Calculated properties

O-site N near the a-HfO₂/a-InGaZn₄O₇ interface, d = 5.5 Å from interface 2 into a-HfO₂, local coordination 4 × Hf | hybrid DFT (HSE06) (remark: one site in one model; a metastable level; this method missed its lab check) | transition level above valence band of amorphous InGaZn4O7 (0/-1): 1.58 eV | transition level below conduction band of amorphous InGaZn4O7 (0/-1): 0.90 eV | transition level above valence band of amorphous HfO2 (0/-1): 1.44 eV | transition level below conduction band of amorphous HfO2 (0/-1): 4.12 eV
O-site C near the a-Al₂O₃/a-InGaZn₄O₇ interface, at a depth of 1.9 Å in amorphous InGaZn₄O₇ from interface 1 | hybrid DFT (HSE06) (remark: one site in one model; a metastable level; includes a wider rearrangement of the stack; this method missed its lab check) | transition level above valence band of amorphous InGaZn4O7 (0/-1): 1.40 eV